compound  symmetry  functional  result
Ce1 Cu1 Si1  No. 194  r2SCAN meta-GGA  interband ε2 (3 eV) 8.3; interband ε2 (5 eV) 11
Mg4 Pd3 Sn8  No. 115  r2SCAN meta-GGA  interband ε2 (3 eV) 12; interband ε2 (5 eV) 4.0
Sc2ZrPdO  P4/mmm  r2SCAN meta-GGA  interband ε2 (3 eV) 6.8; interband ε2 (5 eV) 7.8
Zr4AgIn5  P4/mmm  r2SCAN meta-GGA  interband ε2 (3 eV) 20; interband ε2 (5 eV) 8.9
Cu2MgGaS4  I-42m  r2SCAN meta-GGA  interband ε2 (0.5 eV) 12; interband ε2 (0.75 eV) 4.7; interband ε2 (1 eV) 1.0; interband ε2 (1.25 eV) 0.49; interband ε2 (1.5 eV) 0.56; interband ε2 (2 eV) 1.0
Ce2 H1 N2  No. 164  r2SCAN meta-GGA  interband ε2 (3 eV) 8.9; interband ε2 (5 eV) 5.3
B4 Nb1 Ti3  No. 6  r2SCAN meta-GGA  interband ε2 (3 eV) 16; interband ε2 (5 eV) 11
Ag2 Sc2 Zn15  No. 166  r2SCAN meta-GGA  interband ε2 (3 eV) 22; interband ε2 (5 eV) 5.1
Cu4 Hf2 Si4 Zr1  No. 71  r2SCAN meta-GGA  interband ε2 (3 eV) 18; interband ε2 (5 eV) 12
Mn3 Rh4 V1  No. 47  r2SCAN meta-GGA  interband ε2 (0.5 eV) 58; interband ε2 (0.75 eV) 44; interband ε2 (1 eV) 40; interband ε2 (1.25 eV) 45; interband ε2 (1.5 eV) 44; interband ε2 (2 eV) 28
Er1 Ge1 Pd2  No. 62  r2SCAN meta-GGA  interband ε2 (0.5 eV) 45; interband ε2 (0.75 eV) 37; interband ε2 (1 eV) 27; interband ε2 (1.25 eV) 26; interband ε2 (1.5 eV) 25; interband ε2 (2 eV) 24
CaYPd4  F-43m  r2SCAN meta-GGA  interband ε2 (3 eV) 12; interband ε2 (5 eV) 5.7